[r²SCAN] amorphous InGaZnO4 cooled from the melt at 270 K/ps, Zn atom (neighbours O at 1.93, 1.95, 1.99 and 2.12 Å; nearest metal Ga at 3.22 Å), quenched structure 7, no defects (remark: not checked against measurements; a learned potential made the glass): initial-state Zn 1s binding-energy shift (relative to its element's mean in the defect-free film) = -0.34 eV